Calculated properties

Within PET-OMat-S (machine-learned potential), SnPbSSe in P4/mmm, #123 (+1% uniaxial strain along [110]) is found to have a lowest ω_opt(Γ) (< 0 if imaginary) of -113.7 cm-1. Within PBEsol, cubic Ca₃PCl₃ (+3.6% shear strain between [110] and [001]) is found to have a lowest ω_opt(Γ) (< 0 if imaginary) of 64.75 cm-1, a ⟨ε_∞⟩ of 4.640 and a zero-frequency electronic refractive index (directional average) of 2.154. silicon dicarbide in P3̄m1, #164 (+1% biaxial strain in the (0001) plane, other dimensions held) was studied in Tersoff (force field), where its lowest ω_opt(Γ) (< 0 if imaginary) equals 265.2 cm-1. Within PBEsol, ReNiBi in F-43m (remark: doubtful: differences from other cells or methods may come from unequal k-meshes, smearings or other settings) is found to have a lowest ω_opt(Γ) (< 0 if imaginary) of 110.1 cm-1.